formula & symmetry & system & functional & remark & result \\
\hline
β-N4Si3 & - & silver in an interstitial position (Ag_{i}), spin state with total moment 0 μB for defect charge +1 and 1 μB for defect charge 0 & HISS & such values missed their lab check & photoluminescence linewidth at 0 K for recombination of a valence-band hole with the defect in charge state 0 0.63 eV \\
diamond cubic Si & Fd-3m & Ti on Si's site, net spin 0 μB at charge 0 and 1 μB at charge -1 & HISS & such values missed their lab check & full width at half maximum of the emission band at 0 K for electron capture at charge 0 0.08 eV; photoluminescence linewidth at 0 K for recombination of a valence-band hole with the defect in charge state -1 0.08 eV \\
4H-CSi & P63mc, no. 186 & pair made of substitutional arsenic on the silicon site and a carbon monovacancy (As_{Si}–V_{C}), at h-C and h-Si lattice sites, total magnetization 0 μB for q = +1 and 1 μB for q = 0 & DD-r2SCAN & such values missed their lab check & photoluminescence linewidth at 0 K for recombination of a valence-band hole with the defect in charge state 0 0.37 eV \\
monoclinic HfO2 & - & cobalt in an interstitial position (Co_{i}), spin state with total moment 1 μB for defect charge -2 and 0 μB for defect charge -3 & DD-r2SCAN & one charge is never the lowest (negative U); may be a broken-symmetry spin state; the host also self-traps holes; such values missed their lab check & photoluminescence linewidth at 0 K for recombination of a valence-band hole with the defect in charge state -3 0.45 eV \\
low quartz (O2Si) & - & substitutional antimony on the silicon site (Sb_{Si}), total magnetic moment 1 μB for q = 0 and 0 μB for q = -1, metastable configuration at q = 0 & HISS & such values missed their lab check & full width at half maximum of the emission band at 0 K for electron capture at charge 0 0.64 eV; photoluminescence linewidth at 0 K for recombination of a valence-band hole with the defect in charge state -1 0.61 eV \\
wurtzite AlN & - & substitutional nickel on the aluminum site (Ni_{Al}), spin state with total moment 2 μB for defect charge +1 and 3 μB for defect charge 0 & HSE06 hybrid DFT & such values missed their lab check & full width at half maximum of the emission band at 0 K for electron capture at charge +1 0.49 eV \\
zinc-blende ZnS & F-43m & Sn on Zn's site, net spin 1 μB at charge +1 and 0 μB at charge 0 & r2SCAN meta-GGA & such values missed their lab check & full width at half maximum of the emission band at 0 K for electron capture at charge +1 0.30 eV; photoluminescence linewidth at 0 K for recombination of a valence-band hole with the defect in charge state 0 0.27 eV \\
bixbyite In2O3 & - & substitutional chromium on the indium site (Cr_{In}), In site, CN = 6 (O), d_avg = 2.18 Å, M = 2 μB (q = +1), 3 μB (q = 0), metastable at q = +1 & DD-r2SCAN & such values missed their lab check & full width at half maximum of the emission band at 0 K for electron capture at charge +1 0.56 eV \\
GaInO4Zn & P2/m, no. 10 & substitutional iridium on the gallium site (Ir_{Ga}), cation-ordered structure, total magnetic moment 1 μB for q = +3 and 0 μB for q = +2 & DD-r2SCAN & such values missed their lab check & full width at half maximum of the emission band at 0 K for electron capture at charge +3 0.48 eV \\
wurtzite GaN & P63mc, no. 186 & substitutional silicon on the nitrogen site (Si_{N}), total magnetic moment 1 μB for q = +4 and 0 μB for q = +3, metastable configuration at q = +4 & DD-r2SCAN & it has rearranged away from the named sites; one charge is never the lowest (negative U); the same atoms are lower as another defect; an unsure charge correction; such values missed their lab check & full width at half maximum of the emission band at 0 K for electron capture at charge +4 0.39 eV \\
α-Al2O3 & R-3c & Fe on Al's site, net spin 4 μB at charge -1 and 3 μB at charge -2 & HSE06 hybrid DFT & such values missed their lab check & photoluminescence linewidth at 0 K for recombination of a valence-band hole with the defect in charge state -2 0.68 eV \\
β-Ga2O3 & C2/m & Hg on Ga's site, on the Ga site with 6 O neighbours at a mean 2.00 Å, net spin 2 μB at charge +1 and 1 μB at charge 0 & HISS & such values missed their lab check & full width at half maximum of the emission band at 0 K for electron capture at charge +1 0.48 eV \\
cubic diamond (C) & - & substitutional molybdenum impurity (Mo_{C}), spin state with total moment 2 μB for defect charge 0 and 1 μB for defect charge -1 & r2SCAN meta-GGA & such values missed their lab check & full width at half maximum of the emission band at 0 K for electron capture at charge 0 0.11 eV; photoluminescence linewidth at 0 K for recombination of a valence-band hole with the defect in charge state -1 0.12 eV \\
zincblende GeSi & - & substitutional tungsten on the silicon site (W_{Si}), atomically ordered alloy, net magnetization 2 μB/cell (q = 0), 1 μB/cell (q = -1) & HSE06 hybrid DFT & the same atoms are lower as another defect; the spin is unsure; such values missed their lab check & photoluminescence linewidth at 0 K for recombination of a valence-band hole with the defect in charge state -1 0.08 eV \\
zinc-blende GaAs & F-43m & Pt on Ga's site, net spin 1 μB at charge 0 and 0 μB at charge -1 & r2SCAN meta-GGA & the spin is unsure; a lower electronic state was found; such values missed their lab check & full width at half maximum of the emission band at 0 K for electron capture at charge 0 0.09 eV; photoluminescence linewidth at 0 K for recombination of a valence-band hole with the defect in charge state -1 0.10 eV \\